First-principles data

## CoCuO2Rb (space group R3m, No. 160)
r2SCAN+U results
calculated density: 5.62 g/cm3
decomposition energy (negative if stable): 248 meV/atom
total density of states (TDOS) at EF: 0.05 per eV per atom

## Cr2CuV (space group P4/nmm, No. 129)
r2SCAN meta-GGA results
calculated density: 7.07 g/cm3
decomposition energy (negative if stable): 106 meV/atom
atomisation energy per atom: 3.78 eV atom⁻¹
total density of states (TDOS) at EF: 0.71 per eV per atom

## Fe3Li5O8 (space group C2/m, No. 12)
r2SCAN+U results
calculated density: 3.96 g/cm3
decomposition energy (negative if stable): 29 meV/atom

## Cu4BeO5 (space group I-4m2)
r2SCAN+U results
calculated density: 5.74 g/cm3
decomposition energy (negative if stable): 22 meV/atom

## Al2Co13Y3 (space group Cmmm, No. 65)
r2SCAN meta-GGA results
calculated density: 7.06 g/cm3
decomposition energy (negative if stable): 21 meV/atom
atomisation energy per atom: 4.69 eV atom⁻¹
total density of states (TDOS) at EF: 0.68 per eV per atom

## Fe6In4MnO18Sn (space group P312, No. 149)
r2SCAN+U results
calculated density: 5.94 g/cm3
decomposition energy (negative if stable): 22 meV/atom

## NaMnMoO4F (space group C2/c)
r2SCAN meta-GGA results
calculated density: 3.82 g/cm3
decomposition energy (negative if stable): 13 meV/atom
atomisation energy per atom: 5.12 eV atom⁻¹

## Ruddlesden–Popper O7Sr3V2 (space group I4/mmm, No. 139)
r2SCAN+U results
calculated density: 5.24 g/cm3
decomposition energy (negative if stable): 7 meV/atom

## As4Cu3W (space group Cm, No. 8)
r2SCAN+rVV10 results
calculated density: 8.59 g/cm3
decomposition energy (negative if stable): 52 meV/atom
atomisation energy per atom: 4.11 eV atom⁻¹
total density of states (TDOS) at EF: 0.31 per eV per atom

## In2S5Si (space group P6_3/mmc, No. 194)
r2SCAN+rVV10 results
calculated density: 4.02 g/cm3
decomposition energy (negative if stable): 252 meV/atom
atomisation energy per atom: 3.70 eV atom⁻¹

## IrO3 (iridium(VI) oxide) (space group R-3c, No. 167)
r2SCAN+rVV10 results
calculated density: 9.53 g/cm3
atomisation energy per atom: 4.69 eV atom⁻¹
total density of states (TDOS) at EF: 0.43 per eV per atom

## B3Ga2 (space group P-3, No. 147)
r2SCAN meta-GGA results
calculated density: 4.79 g/cm3
decomposition energy (negative if stable): 219 meV/atom
atomisation energy per atom: 4.63 eV atom⁻¹
total density of states (TDOS) at EF: 0.15 per eV per atom

## PdSi6 (space group P-3m1, No. 164)
r2SCAN meta-GGA results
calculated density: 3.38 g/cm3
decomposition energy (negative if stable): 36 meV/atom
atomisation energy per atom: 4.70 eV atom⁻¹
total density of states (TDOS) at EF: 0.14 per eV per atom

## Sr2CuTaO6 (space group Fm-3m)
r2SCAN meta-GGA results
calculated density: 7.02 g/cm3
decomposition energy (negative if stable): 29 meV/atom
atomisation energy per atom: 5.88 eV atom⁻¹

## chalcopyrite CuGaSe2 (space group I-42d)
r2SCAN+rVV10 results
calculated density: 5.62 g/cm3
decomposition energy (negative if stable): -39 meV/atom
atomisation energy per atom: 3.70 eV atom⁻¹
lab value: density = 5.56 g/cm³ (chalcopyrite), cohesive energy = 3.456 eV per atom (heat of atomization)

## Ba2Sb5V5 (space group I4/m, No. 87)
r2SCAN meta-GGA results
calculated density: 5.38 g/cm3
decomposition energy (negative if stable): 155 meV/atom
atomisation energy per atom: 3.79 eV atom⁻¹
total density of states (TDOS) at EF: 0.45 per eV per atom

## NbO2F (niobium dioxide fluoride) (space group Cc, No. 9)
r2SCAN meta-GGA results
calculated density: 4.03 g/cm3
decomposition energy (negative if stable): 37 meV/atom
atomisation energy per atom: 6.31 eV atom⁻¹
lab value: NbO2F (Pm-3m): density = 4 g/cm³

## Ge5Si3O16 (space group C2)
r2SCAN meta-GGA results
calculated density: 3.37 g/cm3
decomposition energy (negative if stable): 56 meV/atom
atomisation energy per atom: 5.50 eV atom⁻¹

## CrVO4 (space group Pmn21)
r2SCAN+U results
calculated density: 4.64 g/cm3
decomposition energy (negative if stable): 44 meV/atom

## Al3CuO5 (space group P2_1/m, No. 11)
r2SCAN meta-GGA results
calculated density: 4.29 g/cm3
decomposition energy (negative if stable): 29 meV/atom
atomisation energy per atom: 6.03 eV atom⁻¹

## Nd2O10Tb4 (space group P2/m, No. 10)
r2SCAN meta-GGA results
calculated density: 7.98 g/cm3
decomposition energy (negative if stable): 41 meV/atom

## Be4S4Sn (space group P3m1, No. 156)
r2SCAN+rVV10 results
calculated density: 3.30 g/cm3
decomposition energy (negative if stable): 34 meV/atom
atomisation energy per atom: 4.55 eV atom⁻¹
total density of states (TDOS) at EF: 0.05 per eV per atom

## TiBN2 (space group Amm2)
r2SCAN meta-GGA results
calculated density: 3.68 g/cm3
decomposition energy (negative if stable): 81 meV/atom
atomisation energy per atom: 6.69 eV atom⁻¹
total density of states (TDOS) at EF: 0.19 per eV per atom

## BaMnO2 (space group P3_121, No. 152)
r2SCAN+U results
calculated density: 5.31 g/cm3
decomposition energy (negative if stable): -2 meV/atom

## FeMn3O16RuW3 (space group C2, No. 5)
r2SCAN+U results
calculated density: 6.98 g/cm3
decomposition energy (negative if stable): 24 meV/atom

## Li2CoSn5 (space group C2)
r2SCAN meta-GGA results
calculated density: 5.85 g/cm3
decomposition energy (negative if stable): 141 meV/atom
atomisation energy per atom: 3.05 eV atom⁻¹
total density of states (TDOS) at EF: 0.22 per eV per atom

## Bi15Ca38Mn7N15 (space group P4/mmm, No. 123)
r2SCAN+rVV10 results
calculated density: 5.33 g/cm3
decomposition energy (negative if stable): 19 meV/atom
atomisation energy per atom: 4.03 eV atom⁻¹

## Ag3AlP2 (space group P1, No. 1)
r2SCAN+rVV10 results
calculated density: 6.12 g/cm3
decomposition energy (negative if stable): 72 meV/atom
atomisation energy per atom: 3.57 eV atom⁻¹
total density of states (TDOS) at EF: 0.15 per eV per atom

## Cu3MoO3 (space group I4/mmm, No. 139)
r2SCAN meta-GGA results
calculated density: 6.17 g/cm3
decomposition energy (negative if stable): 143 meV/atom
atomisation energy per atom: 4.74 eV atom⁻¹
total density of states (TDOS) at EF: 0.24 per eV per atom

## As5Ge3Sc (space group P3m1, No. 156)
r2SCAN+rVV10 results
calculated density: 5.05 g/cm3
decomposition energy (negative if stable): 196 meV/atom
atomisation energy per atom: 3.73 eV atom⁻¹
total density of states (TDOS) at EF: 0.23 per eV per atom

## B2CoO6Y (space group C2/c, No. 15)
r2SCAN+U results
calculated density: 5.12 g/cm3
decomposition energy (negative if stable): 61 meV/atom

## Fe3Co2Rh3 (space group R-3m)
r2SCAN meta-GGA results
calculated density: 9.60 g/cm3
decomposition energy (negative if stable): 29 meV/atom
atomisation energy per atom: 5.12 eV atom⁻¹
total density of states (TDOS) at EF: 0.55 per eV per atom